XA-type AlFeMn2 by PBEsol (remark: doubtful) -> lattice constant a 5.652 Å, density 7.090 g/cm³, mean distance to the nearest neighbour 2.447 Å, shortest distance between two atoms 2.447 Å
tetragonal Pb2SSe (No. 123), substitutional Sb on the Se site, 1-in-8 doping, with +0.75% equibiaxial strain parallel to (001) by PBEsol -> lattice constant a 4.281 Å, lattice constant c 6.003 Å, mean distance from the doped site to its 6 nearest neighbours 3.060 Å, change in volume per atom 0.147 %